DFT results

crystal & space group & case & functional & remark & result \\
\hline
Co3InO6 & R3 & on the lattice of Ti3InO6 & DFT-PBEsol & - & avg. NN distance r$_{NN}$ 1.948 angstrom; average of the 6 shortest interatomic distances from the Co site 2.036 angstrom \\
gallium nitride & - & ε = +2% along [1$\bar{1}$00], all other strain components zero & DFT-PBEsol & - & avg. NN distance r$_{NN}$ 1.957 angstrom; shortest Ga–neighbor distance in the first coordination shell 1.957 angstrom; longest Ga–neighbour distance in the first coordination sphere 1.965 angstrom \\
PbHfNP & - & 2D sheet, under an in-plane biaxial strain of +3% & DFT-PBE & - & avg. NN distance r$_{NN}$ 2.429 angstrom; thickness between the outermost atoms 4.117 angstrom; shortest P–neighbor distance in the first coordination shell 2.700 angstrom; longest P–neighbour distance in the first coordination sphere 2.859 angstrom \\
hexagonal Cu$_3$Au$_3$Sn$_2$ & P$\bar{6}$m2 & - & DFT-PBEsol & doubtful & avg. NN distance r$_{NN}$ 2.730 angstrom \\
trigonal Na$_3$LiS$_4$ & P$\bar{3}$m1 & (0001) in-plane biaxial strain of +2.4%, no out-of-plane cell relaxation & DFT (LDA) & - & avg. NN distance r$_{NN}$ 2.489 angstrom; shortest Na–neighbor distance in the first coordination shell 2.760 angstrom; longest Na–neighbour distance in the first coordination sphere 2.901 angstrom \\
cubic tin diselenide & Fd$\bar{3}$m & using the SnS$_2$ cell parameters & DFT-PBEsol & - & avg. NN distance r$_{NN}$ 2.670 angstrom; average of the 3 shortest interatomic distances from the Se site 2.670 angstrom \\
SiSSe & - & 2D sheet & DFT-PBE & - & avg. NN distance r$_{NN}$ 2.388 angstrom; thickness between the outermost atoms 2.759 angstrom; unit cell dimension a 3.405 angstrom; average of the 6 shortest interatomic distances from the Si site 2.403 angstrom \\
tetragonal ZrGa$_3$ & I4/mmm & using the TaGa$_3$ cell parameters & DFT-PBEsol & - & avg. NN distance r$_{NN}$ 2.671 angstrom; average of the 12 shortest interatomic distances from the Zr site 2.802 angstrom \\